First-principles data

[PBEsol] Ba₄TeI₄ (No. 12): ΘD (elastic) = 121.4 K
[PBEsol] CaLa₂Ni₂ (No. 65): ΘD (elastic) = 180.9 K
[SevenNet-l3i5 (machine-learned potential)] TiV₃N₄ (No. 221): ΘD (elastic) = 498.2 K
[r2SCAN] NiPdAuZn₃ (No. 139): ΘD (elastic) = 288.7 K
[r2SCAN] Nb₄Co₃Ni₃Al₂ (No. 6): ΘD (elastic) = 489.5 K
[PBEsol] Zr₆C₅O (No. 12): ΘD (elastic) = 710.9 K
[PET-MAD-S 1.6 (machine-learned potential)] ordered In₀.₄Al₀.₆Sb (No. 44): ΘD (elastic) = 234.3 K
[PET-OMat-S (machine-learned potential)] SrMgGa (No. 62): ΘD (elastic) = 229.4 K
[PET-OMat-S (machine-learned potential)] Ta₃Fe₇CoSn (No. 160): ΘD (elastic) = 344.1 K
[MACE-MPA-0 (machine-learned potential)] RuNiSi (No. 62): ΘD (elastic) = 505.5 K
[SevenNet-l3i5+D3(BJ) (machine-learned potential)] Ag₂Hg₆BiSbO₁₂ (No. 148): ΘD (elastic) = 195.8 K
[PBEsol] ScAu₈Ag₂ (No. 12): ΘD (elastic) = 209.4 K